First-principles data

CdInGaSnP4 (I-4, #82), start: r²SCAN; G0W0@r²SCAN; minimum direct band gap Eg (G0W0 on r2SCAN): 1.51 eV; energy of the minimum direct gap above Eg in r²SCAN-based G₀W₀: 0.00 eV